Computed values

ScRhCu4 intermetallic (F-43m) by r²SCAN+rVV10 -> N(E) within ~0.4 eV of E_F 0.598 states/eV per atom